First-principles data

tetragonal Ta14Pt (space group P42/mnm) / DFT (r2SCAN) / resistivity times mean free path along worst axis 36.1 ×10⁻¹⁶ Ω m²
tetragonal La2Cu3Ga4Al (space group P-4m2) / DFT (r2SCAN) / resistivity times mean free path along worst axis 25.2 ×10⁻¹⁶ Ω m²
tetragonal Hf2NbAu (space group P4/mmm) / DFT (r2SCAN) / resistivity times mean free path along worst axis 12.0 ×10⁻¹⁶ Ω m²
Ca2Ni3Sn5 (space group Ibam) / DFT (r2SCAN) / resistivity times mean free path along worst axis 23.3 ×10⁻¹⁶ Ω m²